According to r2SCAN with semicore states, an O atom (bonded to 1 In and 2 Ga at 1.84 to 2.25 Å) in In-Ga-O in the amorphous phase (In:Ga at. ratio 1:5) (no defects, quench #5) (remark: such values missed their lab check; a learned potential made the glass) has a quadrupole coupling C_Q of ¹⁷O of 5.74 MHz.